First-principles data

Task: estimate the DFT-LDA result for tetragonal (P42/nmc) ZrO2 (clamped to the polar phase's (101) plane at +1% biaxial strain, in its own lowest orientation) (remark: not checked against measurements).
Answer: shortest axis of the pseudocubic unit cell 5.038 Å, intermediate pseudocubic lattice parameter 5.066 Å and largest pseudocubic lattice parameter 5.133 Å

Q: What does r2SCAN+rVV10 give for substoichiometric antipolar Pbca Hf0.5Zr0.5O2 missing 1.56% of its oxygen atoms, with the vacancies uncompensated (epitaxial constraint: polar phase (001), biaxial strain -2%, orientation of lowest energy for this phase, 1 SQS, Hf16Zr16O63) (remark: not checked against measurements)?
A: The shortest axis of the pseudocubic unit cell is 4.939 Å, the intermediate pseudocubic lattice parameter is 5.144 Å and the largest pseudocubic lattice parameter is 5.242 Å.

Q: What does GGA-PBEsol give for tetragonal P42/nmc HfO2 with Mg substituting 3.12% of the cation sites and charge-compensating vacancies on 1.56% of the O sites (epitaxial constraint: polar phase (111), biaxial strain -3%, orientation of lowest energy for this phase, 1 SQS, Hf31MgO63) (remark: not checked against measurements; the tetragonal cell is distorted, and is tetragonal only on average)?
A: The shortest axis of the pseudocubic unit cell is 5.106 Å, the intermediate pseudocubic lattice parameter is 5.112 Å and the largest pseudocubic lattice parameter is 5.232 Å.

Task: estimate the GGA-PBEsol result for P21/c-phase ZrO2 with an uncompensated oxygen-vacancy concentration of 1.56% of oxygen sites (epitaxially constrained to the polar phase's 0% biaxially strained (111) plane, in its own most stable orientation, Zr32O63 cell) (remark: not checked against measurements; the monoclinic phase is strongly distorted).
Answer: shortest axis of the pseudocubic unit cell 5.083 Å, intermediate pseudocubic lattice parameter 5.187 Å and largest pseudocubic lattice parameter 5.393 Å

Task: estimate the HSE result for HfO2 with the monoclinic P21/c structure, Ni acceptors on 6.25% of the cation sublattice, O-site vacancies (3.12%) providing charge compensation (fully relaxed Hf30Ni2O62 supercell, one special quasi-random structure) (remark: not checked against measurements).
Answer: shortest axis of the pseudocubic unit cell 5.131 Å, intermediate pseudocubic lattice parameter 5.157 Å and largest pseudocubic lattice parameter 5.300 Å

Q: What does r2SCAN+rVV10 give for tetragonal P42/nmc HfO2 co-doped with Sc on 3.12% of cation sites and F on 1.56% of anion sites (fully relaxed Hf31ScO63F supercell, one special quasi-random structure) (remark: not checked against measurements)?
A: The shortest axis of the pseudocubic unit cell is 5.049 Å, the intermediate pseudocubic lattice parameter is 5.049 Å and the largest pseudocubic lattice parameter is 5.177 Å.

Q: What does r2SCAN+rVV10 give for Hf0.5Zr0.5O2 with the monoclinic P21/c structure, B acceptors on 6.25% of the cation sublattice, O-site vacancies (1.56%) providing charge compensation (fully relaxed Hf15Zr15B2O63 supercell, one special quasi-random structure) (remark: not checked against measurements)?
A: The shortest axis of the pseudocubic unit cell is 5.117 Å, the intermediate pseudocubic lattice parameter is 5.163 Å and the largest pseudocubic lattice parameter is 5.313 Å.

Q: What does DFT-LDA give for silicon-doped tetragonal-phase HfO2 (P42/nmc), doping level 6.25% of cation sites (epitaxial constraint: polar phase (001), biaxial strain +1%, orientation of lowest energy for this phase, 1 SQS, Hf30Si2O64) (remark: not checked against measurements; the tetragonal cell is distorted, and is tetragonal only on average)?
A: The shortest axis of the pseudocubic unit cell is 4.967 Å, the intermediate pseudocubic lattice parameter is 4.998 Å and the largest pseudocubic lattice parameter is 5.259 Å.

Q: What does GGA-PBEsol give for tetragonal (P42/nmc) HfO2 with Be on 3.12% of the cation sites and compensating vacancies on 1.56% of the O sites (clamped to the polar phase's (001) plane at -2% biaxial strain, in its own lowest orientation, one quasi-random Hf31BeO63 cell) (remark: not checked against measurements; the tetragonal cell is distorted, and is tetragonal only on average)?
A: The shortest axis of the pseudocubic unit cell is 4.932 Å, the intermediate pseudocubic lattice parameter is 5.103 Å and the largest pseudocubic lattice parameter is 5.125 Å.

Task: estimate the DFT-LDA result for monoclinic (P21/c) Hf0.5Zr0.5O2 with Ge on 6.25% of the cation sites and uncompensated vacancies on 3.12% of the O sites (stress-free, one quasi-random Hf15Zr15Ge2O62 cell) (remark: not checked against measurements).
Answer: shortest axis of the pseudocubic unit cell 5.072 Å, intermediate pseudocubic lattice parameter 5.144 Å and largest pseudocubic lattice parameter 5.249 Å

Task: estimate the HSE result for (Al, W)-codoped t-Hf0.5Zr0.5O2 (P42/nmc) with dopants on 12.5% and 6.25% of cation sites, respectively (fully relaxed Hf13Zr13Al4W2O64 supercell, one special quasi-random structure) (remark: not checked against measurements; the tetragonal cell is distorted, and is tetragonal only on average).
Answer: shortest axis of the pseudocubic unit cell 5.027 Å, intermediate pseudocubic lattice parameter 5.045 Å and largest pseudocubic lattice parameter 5.234 Å

Task: estimate the GGA-PBEsol result for tetragonal (P42/nmc) Hf0.5Zr0.5O2 with Mg on 3.12% of the cation sites and compensating vacancies on 1.56% of the O sites (clamped to the polar phase's (001) plane at -1% biaxial strain, in its own lowest orientation, one quasi-random Zr16Hf15MgO63 cell) (remark: not checked against measurements).
Answer: shortest axis of the pseudocubic unit cell 4.983 Å, intermediate pseudocubic lattice parameter 5.074 Å and largest pseudocubic lattice parameter 5.181 Å

Q: What does DFT-LDA give for tin-doped tetragonal-phase Hf0.5Zr0.5O2 (P42/nmc), doping level 6.25% of cation sites (epitaxial constraint: polar phase (001), biaxial strain 0%, orientation of lowest energy for this phase, 1 SQS, Hf15Zr15Sn2O64) (remark: not checked against measurements)?
A: The shortest axis of the pseudocubic unit cell is 4.996 Å, the intermediate pseudocubic lattice parameter is 5.018 Å and the largest pseudocubic lattice parameter is 5.201 Å.

Q: What does r2SCAN+rVV10 give for Pca2₁ HfO2 with 6.25% Sc on cation sites, compensated by vacancies on 1.56% of O sites (epitaxial constraint: polar phase (001), biaxial strain -3%, orientation of lowest energy for this phase, 1 SQS, Hf30Sc2O63) (remark: not checked against measurements)?
A: The shortest axis of the pseudocubic unit cell is 4.868 Å, the intermediate pseudocubic lattice parameter is 5.067 Å and the largest pseudocubic lattice parameter is 5.284 Å.

Q: What does DFT-LDA give for sub-stoichiometric tetragonal HfO2 (P42/nmc) with 1.56% uncompensated vacancies on O sites (epitaxially constrained to the polar phase's 0% biaxially strained (111) plane, in its own most stable orientation, Hf32O63 cell) (remark: not checked against measurements)?
A: The shortest axis of the pseudocubic unit cell is 4.998 Å, the intermediate pseudocubic lattice parameter is 4.999 Å and the largest pseudocubic lattice parameter is 5.111 Å.

Task: estimate the HSE result for tetragonal P42/nmc ZrO2 with Co substituting 3.12% of the cation sites and charge-compensating vacancies on 1.56% of the O sites (fully relaxed Zr31CoO63 supercell, one special quasi-random structure) (remark: not checked against measurements).
Answer: shortest axis of the pseudocubic unit cell 5.076 Å, intermediate pseudocubic lattice parameter 5.076 Å and largest pseudocubic lattice parameter 5.188 Å

Task: estimate the GGA-PBEsol result for (La, Ta)-codoped t-Hf0.5Zr0.5O2 (P42/nmc) with dopants on 12.5% and 12.5% of cation sites, respectively (fully relaxed Hf12Zr12La4Ta4O64 supercell, one special quasi-random structure) (remark: not checked against measurements; the tetragonal cell is distorted, and is tetragonal only on average).
Answer: shortest axis of the pseudocubic unit cell 5.149 Å, intermediate pseudocubic lattice parameter 5.164 Å and largest pseudocubic lattice parameter 5.192 Å

Q: What does r²SCAN give for tetragonal P42/nmc HfO2 with Al substituting 12.5% of the cation sites and charge-compensating vacancies on 3.12% of the O sites (epitaxial constraint: polar phase (111), biaxial strain 0%, orientation of lowest energy for this phase, 1 SQS, Hf28Al4O62) (remark: not checked against measurements; the tetragonal cell is distorted, and is tetragonal only on average)?
A: The shortest axis of the pseudocubic unit cell is 5.034 Å, the intermediate pseudocubic lattice parameter is 5.091 Å and the largest pseudocubic lattice parameter is 5.195 Å.

Q: What does HSE give for HfO2 in the monoclinic P21/c structure, cation sublattice 6.25% occupied by Mo and 3.12% vacant to compensate the dopant charge (fully relaxed Hf29Mo2O64 supercell, one special quasi-random structure) (remark: not checked against measurements)?
A: The shortest axis of the pseudocubic unit cell is 5.122 Å, the intermediate pseudocubic lattice parameter is 5.166 Å and the largest pseudocubic lattice parameter is 5.281 Å.

Q: What does GGA-PBEsol give for polar orthorhombic (Pca21) HfO2 with Ti on 6.25% of the cation sites (epitaxial constraint: polar phase (111), biaxial strain -1%, orientation of lowest energy for this phase, 1 SQS, Hf30Ti2O64) (remark: not checked against measurements)?
A: The shortest axis of the pseudocubic unit cell is 4.978 Å, the intermediate pseudocubic lattice parameter is 5.009 Å and the largest pseudocubic lattice parameter is 5.196 Å.

Q: What does r2SCAN+rVV10 give for ZrO2 with the monoclinic P21/c structure, Sc acceptors on 6.25% of the cation sublattice, O-site vacancies (1.56%) providing charge compensation (epitaxial constraint: polar phase (001), biaxial strain +3%, orientation of lowest energy for this phase, 1 SQS, Zr30Sc2O63) (remark: not checked against measurements)?
A: The shortest axis of the pseudocubic unit cell is 5.114 Å, the intermediate pseudocubic lattice parameter is 5.212 Å and the largest pseudocubic lattice parameter is 5.418 Å.

Q: What does r2SCAN+rVV10 give for antipolar ZrO2 (orthorhombic, Pbca, No. 61) with an overall Ce cation-site occupancy of 12.5% and dopants filling consecutive cation planes in sequence parallel to the polar phase's ac plane (fully relaxed Zr28Ce4O64 supercell)?
A: The shortest axis of the pseudocubic unit cell is 5.093 Å, the intermediate pseudocubic lattice parameter is 5.135 Å and the largest pseudocubic lattice parameter is 5.291 Å.

Q: What does DFT-LDA give for Pca2₁ ZrO2 with 3.12% Mg on cation sites, compensated by vacancies on 1.56% of O sites (epitaxial constraint: polar phase (111), biaxial strain +1%, orientation of lowest energy for this phase, 1 SQS, Zr31MgO63) (remark: not checked against measurements)?
A: The shortest axis of the pseudocubic unit cell is 5.039 Å, the intermediate pseudocubic lattice parameter is 5.053 Å and the largest pseudocubic lattice parameter is 5.227 Å.

Q: What does DFT-LDA give for Ge-doped monoclinic Hf0.5Zr0.5O2 (P21/c) with 6.25% of cation sites substituted (epitaxial constraint: polar phase (001), biaxial strain 0%, orientation of lowest energy for this phase, 1 SQS, Hf15Zr15Ge2O64) (remark: not checked against measurements)?
A: The shortest axis of the pseudocubic unit cell is 4.977 Å, the intermediate pseudocubic lattice parameter is 5.209 Å and the largest pseudocubic lattice parameter is 5.214 Å.

Q: What does r²SCAN give for antipolar Pbca ZrO2 co-doped with 3.12% La on the cation sublattice and 1.56% F on the anion sublattice (fully relaxed Zr31LaO63F supercell, one special quasi-random structure) (remark: not checked against measurements)?
A: The shortest axis of the pseudocubic unit cell is 5.070 Å, the intermediate pseudocubic lattice parameter is 5.122 Å and the largest pseudocubic lattice parameter is 5.283 Å.

Task: estimate the r²SCAN result for 6.25 cat% La-doped t-ZrO2 (P42/nmc) with charge-compensating vacancies on 1.56% of the oxygen sites and dopants filling, one after another, neighboring cation layers normal to the polar-phase b axis (fully relaxed Zr30La2O63 supercell) (remark: not checked against measurements).
Answer: shortest axis of the pseudocubic unit cell 5.136 Å, intermediate pseudocubic lattice parameter 5.142 Å and largest pseudocubic lattice parameter 5.229 Å

Task: estimate the GGA-PBEsol result for non-polar orthorhombic (Pbcn) HfO2 with Ce on 12.5% of the cation sites, with the dopants filling adjacent cation planes in turn, normal to the polar phase's a axis (fully relaxed Hf28Ce4O64 supercell).
Answer: shortest axis of the pseudocubic unit cell 4.976 Å, intermediate pseudocubic lattice parameter 5.233 Å and largest pseudocubic lattice parameter 5.709 Å

Q: What does GGA-PBEsol give for tetragonal P42/nmc HfO2 with Mn substituting 9.38% of the cation sites and charge-compensating vacancies on 4.69% of the O sites (fully relaxed Hf29Mn3O61 supercell, one special quasi-random structure) (remark: not checked against measurements; the tetragonal cell is distorted, and is tetragonal only on average)?
A: The shortest axis of the pseudocubic unit cell is 5.068 Å, the intermediate pseudocubic lattice parameter is 5.075 Å and the largest pseudocubic lattice parameter is 5.077 Å.

Task: estimate the GGA-PBEsol result for monoclinic HfO2 (P21/c) alloyed with Y and Nb at 6.25% and 6.25% of the metal sites, respectively (epitaxial constraint: polar phase (001), biaxial strain +2%, orientation of lowest energy for this phase, 1 SQS, Hf28Y2Nb2O64) (remark: not checked against measurements).
Answer: shortest axis of the pseudocubic unit cell 5.124 Å, intermediate pseudocubic lattice parameter 5.130 Å and largest pseudocubic lattice parameter 5.341 Å

Task: estimate the HSE result for Y-doped m-HfO2 (space group P21/c), 6.25 cat.% Y, with 1.56% compensating and 1.56% uncompensated vacancies on the O sites (fully relaxed Hf30Y2O62 supercell, one special quasi-random structure) (remark: not checked against measurements).
Answer: shortest axis of the pseudocubic unit cell 5.144 Å, intermediate pseudocubic lattice parameter 5.187 Å and largest pseudocubic lattice parameter 5.312 Å

Q: What does DFT-LDA give for ZrO2 with the monoclinic P21/c structure, Zn acceptors on 3.12% of the cation sublattice, O-site vacancies (1.56%) providing charge compensation (fully relaxed Zr31ZnO63 supercell, one special quasi-random structure) (remark: not checked against measurements)?
A: The shortest axis of the pseudocubic unit cell is 5.090 Å, the intermediate pseudocubic lattice parameter is 5.170 Å and the largest pseudocubic lattice parameter is 5.245 Å.

Task: estimate the DFT-LDA result for the antipolar Pbca phase of ZrO2 with Ba substituted on 3.12% of the cation sites and 1.56% of the O sites vacant for charge compensation (epitaxial constraint: polar phase (111), biaxial strain +1%, orientation of lowest energy for this phase, 1 SQS, Zr31BaO63) (remark: not checked against measurements).
Answer: shortest axis of the pseudocubic unit cell 5.025 Å, intermediate pseudocubic lattice parameter 5.083 Å and largest pseudocubic lattice parameter 5.253 Å